DFT results

According to DD-PBE0 on HSE06 geometries, a N interstitial adjacent to a N interstitial in 4H-CSi (No. 186) (4H, charge state +1, S = 1/2, approximately C1 symmetry) (remark: this charge is never the stable one) has a total carbon spin population of 0.41 electrons, a total nitrogen spin population of 0.36 electrons and a total silicon spin population of 0.22 electrons.